Formula & Case & Method & Remark & Lower bound for the imaginary normal-mode frequency of the first-order saddle point [1/cm] & Zero-point vibrational energy (ZPVE) correction to the transition-state energy vs separated reactants [eV] \\
\hline
Mo native oxide, modeled as a-MoO$_{3}$ with 4.1 OH/nm² & reaction C6H11* + H2 → C6H12 + H* at a full inhibitor layer of 3-hexyne (bound by hexyne + H* → C6H11*; 2.7 per nm²), in-plane cell area 1.46 nm² & r2SCAN+rVV10 & one patch of a glass that a learned potential made & 432 & 0.07 \\